{"formula": "K3Ir2O6", "sg": "R-3", "xc": "HSE06", "calculated largest spacing between adjacent energy levels near the Fermi level [eV]": 0.689, "calculated highest occupied to lowest unoccupied eigenvalue gap [eV]": 0.237}
{"formula": "Zr3InN2", "sg": "P63/mmc", "case": "V_N^0, 36-atom cell", "xc": "SG4", "DOS within ~0.4 eV of E_F [states/eV per atom]": 0.494}